First-principles data

Within DD-PBE0 on HSE06 geometries, a defect pair of H at an interstitial site and a substitutional Ca impurity at the Y site (Hᵢ–Ca_Y) in cubic yttrium oxide (charge -1, spin 1/2, on the Y site with 6 O at a mean 2.28 Å, about C1 symmetry) (remark: this charge is never the stable one) is found to have a net unpaired spin on all calcium atoms combined of 0.00 electrons, a net unpaired spin on all hydrogen atoms combined of 0.58 electrons, a net unpaired spin on all oxygen atoms combined of 0.41 electrons and a net unpaired spin on all yttrium atoms combined of 0.00 electrons.